DFT results

When N-covered Rh(100) at a coverage of 10.5 N atoms/nm², starting from the clean surface (in-plane supercell area: 1.15 nm2) is calculated with RPBE//r2SCAN+rVV10 (remark: a rebuilt layer, which a real surface needn't reach; r2SCAN+rVV10 missed its lab check on level shifts; r2SCAN+rVV10's magnetism here may be an artefact), the work function is 5.28 eV and the work function change relative to the unmodified surface is 0.36 eV. When a free-standing 2.39 nm thick (110) film of ScAl (Pm-3m) (10 atomic layers) is calculated with RPBE on rescaled r2SCAN geometries (remark: this method missed its lab check on elements' work functions), the work function is 3.48 eV. When Br-covered Ru(10-10) at a coverage of 8.7 Br atoms/nm², starting from the clean surface (in-plane supercell area: 0.92 nm2) is calculated with rev-vdW-DF2//r2SCAN+rVV10 (remark: r2SCAN+rVV10 missed its lab check on level shifts; r2SCAN+rVV10's magnetism here may be an artefact), the work function is 4.59 eV and the work function change relative to the unmodified surface is -0.43 eV.